First-principles data

| formula | symmetry | system | functional | remark | result |
|---|---|---|---|---|---|
| TaWN2 | P3m1 | (11-20) surface, 7.5 Å film | PBEsol | - | electron affinity χ 3.7 eV |
| VCoAs | - | (110) film, about 8 Å thick (on the ordered crystal's own axes), with Ru for the outermost Co | PBEsol | - | mean density of states in a window of roughly ±0.2 eV centred on EF 0.545 states/eV per atom; spin polarization near the Fermi level 18.16 %; maximum spin magnetic moment on a single atom 0.360 μB |
| CoPt2Ni | I4/mmm | - | PET-OMat-S (machine-learned potential) | - | elastic constant C44 115.4 GPa; Poisson's ratio νH in the Hill approximation 0.287; vL (polycrystal) 4.466 km/s; transverse sound velocity vt of the polycrystalline aggregate 2.441 km/s; Debye temperature (elastic) 341.4 K |
| Ir9ZrHf2 | P4/mmm, tetragonal | Pd(Ir) defect (site 3 of 4), dopant: Pd, 11.1% | r²SCAN | - | unit-cell parameter a 3.957 Å; lattice constant c 11.81 Å; mean dopant–neighbour distance over the 12 closest atoms 2.797 Å; ΔV_atom/V_atom 0.250 % |
| SnPd5Si | P4/mmm, tetragonal | Vac(Sn)⁰ defect, 28-site supercell, all Δμ = 0 relative to the elemental phases | SCAN+rVV10 | doubtful: it includes the strain energy of another functional's geometry | energy of formation 3.6 eV |
| Pt2Sn3S8Se2 | P3m1, trigonal | As(S) defect (site 5 of 8), substituted fraction x = 1/24 | HSE06+D3(BJ) | - | computed largest gap near EF 0.409 eV; computed occupied-unoccupied gap 0.000 eV |
| Zn2CdMg2Se5 | R3m, rhombohedral | (11-20) slab, d_slab = 4.1 Å | HSE06 | - | ⟨dNN⟩ 2.452 Å; film thickness (nucleus to nucleus) 2.686 Å; shortest interatomic distance 2.376 Å |
| rocksalt PuSb | - | - | PET-OMat-S (machine-learned potential) | - | highest Gamma-point phonon wavenumber of the calculated cell 139.2 cm-1 |
| ordered PbS0.4Se0.6 | Immm, orthorhombic | (100) slab, d_slab = 8.5 Å | HSEsol | doubtful: it includes the strain energy of another functional's geometry | γ_surf 0.3 J m⁻² |
| NbAsO5 | P4/n, tetragonal | (100) slab, d_slab = 13.2 Å | HSE06 | - | electron affinity χ 4.9 eV |
| BiLaO3 | P21/c, monoclinic | (010) slab, d_slab = 12.7 Å | TASK | doubtful: the cells may differ in a second way, such as a distortion that only some of them made, so their differences needn't come from the stated change | electron affinity χ 1.1 eV |
| AlIn2As2Sb | I-4m2, tetragonal | (100) slab, d_slab = 8.6 Å | HSE06 | - | ⟨dNN⟩ 2.577 Å; film thickness (nucleus to nucleus) 7.189 Å; shortest interatomic distance 2.432 Å |
| Sc3CoIn3Ge2 | P31m | As substituting for Ge, 1 in 6 | PET-OMAD-S (machine-learned potential) | - | substitutional energy -0.3 eV |
| Sc3HfC2Sb2 | P3m1 | (11-20) surface, 5.1 Å film | r²SCAN | - | mean density of states in a window of roughly ±0.2 eV centred on EF 0.429 states/eV per atom |
| TaNb2N3 | P-3m1 | Bi substituting for Nb (site 1 of 2), 1 in 16 | PBEsol | - | substitutional energy 6.6 eV |
| Hg2CdTe3 | F222, orthorhombic | - | PET-MAD-S 1.6 (machine-learned potential) | - | volume per atom 28 A^3/atom |